Q: What does LDA give for a two-dimensional (2D) nanosheet of TiS₂?
A: The electron affinity is 6.23 eV.